Computed values

Crystal & Symmetry & System & Method & Remark & Result \\
\hline
orthorhombic B4HfNi4Zr & Cmmm & +3.6% shear strain between [001] and [010] & HSE06 & - & frequency of the lowest Γ-point optical mode (negative values denote imaginary frequencies) 144.6 cm-1 \\
rhombohedral F6PbPd & R-3 & - & HSE12s+SOC & doubtful: it relaxed to a cell whose proportions differ from the given one's by over 8% & electron band mass 0.61 m_0 \\
orthorhombic GeNNaO & Pmmn & - & HSE06 & - & bulk modulus B0 131 GPa \\
trigonal HfSe2Te2Ti & P-3m1 & - & rVV10 & - & electronic DOS in a window of about ±0.2 eV centered on the Fermi energy 0.518 states/eV per atom \\